Simulation summary

Task: estimate the r2SCAN with HSE06 band edges result for a Ti_{C} center in β-SiC (remark: a charge may not be stable; this method missed its lab check).
Answer: highest stable charge 3 e

Task: estimate the r2SCAN with HSE06 band edges result for a Zr_{Sr} center in cubic SrTiO3 in Pm-3m (remark: a further charge may be stable).
Answer: highest stable charge 2 e and lowest stable charge 0.00 e

Task: estimate the DD-RSH-CAM result for Bi on Al's site in InAl7N8 in Cm (an ordered alloy, on the 2a site with 4 N neighbours at a mean 1.91 Å).
Answer: highest stable charge 2 e

Task: estimate the HSE result for a B_{i} center in α-AlF3 in R-3c (remark: a lower state may be missing; this method missed its lab check).
Answer: highest stable charge 3 e and lowest stable charge -1 e

Task: estimate the HSE result for a Br_{N} center in h-BN in P63/mmc.
Answer: highest stable charge 2 e and lowest stable charge -2 e

Q: What does DD-RSH-CAM give for interstitial W in HfSiO4 in I41/amd (remark: a lower state may be missing; this method missed its lab check)?
A: The highest stable charge is 6 e and the lowest stable charge is -4 e.

Q: What does DD-RSH-CAM give for Hf on Bi's site in Aurivillius-phase SrBi2Ta2O9 in Cmc21 (remark: a further charge may be stable; this method missed its lab check)?
A: The highest stable charge is 1 e and the lowest stable charge is 0.00 e.

Task: estimate the r2SCAN with HSE06 band edges result for a Sr_{Ge} center in tetragonal GeSi3 in P-4m2 (an ordered alloy) (remark: a further charge may be stable; this method missed its lab check).
Answer: highest stable charge 0.00 e

Q: What does HSE give for a N_{i} center in orthorhombic HfO2 in Pca21 (remark: a lower state may be missing; a further charge may be stable; this method missed its lab check)?
A: The highest stable charge is 3 e and the lowest stable charge is -3 e.

Task: estimate the HSE result for a F_{i} center in alpha-SnO in P4/nmm (remark: a lower state may be missing; a charge may not be stable; a further charge may be stable; this method missed its lab check).
Answer: highest stable charge 1 e and lowest stable charge -1 e

Task: estimate the DD-RSH-CAM result for a Li_{Cd} center in greenockite (CdS) (remark: this method missed its lab check).
Answer: highest stable charge 1 e and lowest stable charge -1 e

Q: What does r2SCAN with HSE06 band edges give for a H_{P} center in c-BP (remark: a charge may not be stable)?
A: The highest stable charge is 2 e.

Q: What does r2SCAN with HSE06 band edges give for a P_{Y} center in monoclinic YAl3N4 in Cm (an ordered alloy) (remark: a further charge may be stable)?
A: The highest stable charge is 2 e and the lowest stable charge is 0.00 e.

Task: estimate the HSE result for a Ge_{Ga} center in cubic GaP (remark: a lower state may be missing; a further charge may be stable; this method missed its lab check).
Answer: highest stable charge 1 e

Task: estimate the HSE result for a Ga_{Ta} center in B-Ta2O5 (remark: a further charge may be stable).
Answer: highest stable charge 0.00 e and lowest stable charge -2 e

Task: estimate the HSE result for a W_{Si} center in zinc-blende GeSi (remark: a charge may not be stable).
Answer: highest stable charge 0.00 e and lowest stable charge -1 e

Q: What does DD-RSH-CAM give for interstitial Mg in α-GeTe in R3m (remark: a further charge may be stable; a lower state may be missing; this method missed its lab check)?
A: The highest stable charge is 2 e and the lowest stable charge is 0.00 e.

Q: What does HSE give for a Ge_{Zr} center in ferroelectric orthorhombic ZrO2 (remark: the carriers may be the host's own; a charge may not be stable)?
A: The highest stable charge is 2 e.

Task: estimate the r2SCAN with HSE06 band edges result for a Mg_{Cu} center in cuprite Cu2O (remark: a further charge may be stable; this method missed its lab check).
Answer: highest stable charge 1 e and lowest stable charge 0.00 e

Q: What does HSE give for Ru on Al's site in ScAl7N8 in Cm (an ordered alloy, on the 2a site with 4 N neighbours at a mean 1.91 Å) (remark: a charge may not be stable; the carriers may be the host's own)?
A: The highest stable charge is 3 e.

Q: What does r2SCAN with HSE06 band edges give for a H_{O} center in tetragonal BaTiO3 (on the 1b site with 2 Ti neighbours at a mean 2.05 Å) (remark: the perfect host is probably unstable at 0 K; a further charge may be stable; this method missed its lab check)?
A: The highest stable charge is 1 e and the lowest stable charge is 0.00 e.

Q: What does DD-RSH-CAM give for a Si_{Se} center in zinc-blende ZnSe (remark: a further charge may be stable)?
A: The highest stable charge is 4 e and the lowest stable charge is -2 e.

Q: What does HSE give for a Mo_{Ge} center in cristobalite-like GeSe2 in I-42d?
A: The highest stable charge is 1 e and the lowest stable charge is -2 e.

Task: estimate the dielectric-dependent range-separated hybrid r2SCAN result for F_Se in free-standing monolayer 2H-MoSe2.
Answer: highest stable charge 1 e and lowest stable charge -1 e